Computed values

formula & symmetry & system & theory & remark & result \\
\hline
Hf$_{4}$Li$_{2}$O$_{9}$ & C2/m, no. 12 & - & hybrid DFT (HSE06) & - & calculated band gap 4.44 eV \\
PbTlCl$_{3}$ & R3c, no. 161 & - & HSEsol & - & calculated band gap 3.81 eV \\
InPdSc & P$\bar{6}$2m, no. 189 & - & DFT (PBE) & - & volume 19.8 Å³/atom \\
Mo$_{2}$Nb$_{2}$YN$_{5}$ & R$\bar{3}$m, no. 166 & - & DFT (PBE) & - & formation energy -0.83 eV/atom \\
MoSeI & F$\bar{4}$3m, no. 216 & - & hybrid DFT (HSE06) & - & calculated band gap 1.78 eV \\
Ga$_{2}$Ba$_{3}$O$_{5}$Cl$_{2}$ & I4/mmm, no. 139 & - & r²SCAN+rVV10 & - & calculated band gap 1.74 eV \\
Ti$_{2}$Sr$_{2}$BaO$_{7}$ & I4/mmm, no. 139 & - & DFT (r2SCAN) & - & bulk modulus 150 GPa \\
VAuAl & P63/mmc & - & DFT (r2SCAN) & - & formation energy -0.40 eV/atom \\
CoNi$_{5}$LiO$_{8}$ & P$\bar{1}$, no. 2 & - & DFT (r2SCAN) & - & volume 9.2 Å³/atom \\
Sc$_{2}$CI$_{2}$ & R$\bar{3}$m, no. 166 & start: r²SCAN & GW (G0W0@r²SCAN) & - & calculated band gap 1.28 eV \\
MnCu$_{3}$S$_{4}$ & P$\bar{4}$3m, no. 215 & - & DFT (r2SCAN) & - & volume 19.7 Å³/atom \\
TaB$_{4}$ & P6$_{3}$/mmc, no. 194 & - & DFT (r2SCAN) & - & volume 8.7 Å³/atom \\
CeIrAl & Pnma & - & DFT (r2SCAN) & the magnetic order is undecided & largest atomic moment 0.56 μB; magnetisation 0.00 T; size of the spin polarisation at Fermi level 0.0 %; lead of parallel spins over the best other order -1 meV per magnetic atom \\
KCrCl3 & Cc & - & r²SCAN+U & - & density 2.57 g/cm³; energy above competing phases -2 meV/atom \\
BeSiF$_{6}$ & R$\bar{3}$, no. 148 & - & hybrid DFT (HSE06) & - & volume 9.5 Å³/atom \\
Si2O3(SO4) & C2 & - & r²SCAN0 & - & formation energy -2.34 eV/atom \\